Calculated properties

PbSnO3 (P-31c); DFT-r2SCAN; magnetic moment per atom: 0.0 μB per atom